Computed values

When a Zn atom (bonded to 5 O; to 4 O without the defect; 2.71 Å from the defect) at interstitial H (charge +1; as a hydroxyl; nearest metals Zn at 2.6 Å, Ga at 2.7 Å, In at 2.7 Å, Zn at 2.7 Å and Zn at 2.8 Å) in amorphous InGaZnO4 (cooled at 270 K/ps) is calculated with HSE06 on r²SCAN geometries (remark: such values missed their lab check; a learned potential made the glass), the ⁶⁷Zn quadrupole coupling constant (C_Q) is 23.0 MHz.